DFT results

Calculations on a Ga atom (bonded to 4 O at 1.77 to 1.88 Å) in amorphous InGaZnO4 of low density (4.75 g/cm³) (defect-free, quenched sample 7) with HSE06 on r²SCAN geometries (remark: such values missed their lab check; a learned potential made the glass) yield a quadrupole coupling C_Q of ⁷¹Ga of -23.7 MHz.